crystal; method; remark; shortest bond from adsorbate Mo to surface Mo [Å]; shortest bond from adsorbate F to surface Mo [Å]; longest Mo-F bond length within the adsorbate [Å]
MoF5/Mo(321); rev-vdW-DF2; some starts fell apart, so it may be short-lived; 2.79; 2.02; 2.16